[rVV10] ordered MoSSe0.5Te0.5 (P3m1): computed gap between filled and empty levels = 0.021 eV
[PBE+D3(BJ)] SnSSe (P63mc), As substituting for Se, under +1.6% of biaxial strain in the (0001) plane (on the ordered crystal's own axes), 1 in 8: computed gap between filled and empty levels = 0.000 eV
[DFT (PBE)] In2GaSbAs2 (P3m1), Ge incorporated on the Ga sublattice (next to 3 As and 1 Sb), 1/6 substitution: computed gap between filled and empty levels = 0.000 eV
[PBEsol+D3(BJ)] indium aluminum oxide (InAlO3) (R32), Sn incorporated on the In sublattice, 25% Sn-doped: computed gap between filled and empty levels = 0.000 eV